| formula | case | functional | remark | a_iso(¹⁴N) [MHz] | dipolar hyperfine coupling T of ¹⁴N (A∥ = A_iso + 2T) [MHz] |
|---|---|---|---|---|---|
| aluminium nitride | Zn_Al–Si_Al, charge +1, spin 1/2, about C1 symmetry, nucleus: N with 3 Al at 1.84 to 1.89 Å and 1 Zn at 1.95 Å, 3.28 Å from the atom with the most spin | r2SCAN on HSE06 geometries | in a test radical the isotropic part was over 25% off the all-electron value | 3.54 | 3.48 |
| zincblende boron nitride | Vac_N–Mg_B, charge -1, spin 1/2, about Cs symmetry, nucleus: N with 4 B at 1.54 to 1.58 Å, 1.54 Å from the atom with the most spin, mean of 2 alike | r2SCAN on HSE06 geometries | in a test radical the isotropic part was over 25% off the all-electron value | 8.12 | 1.83 |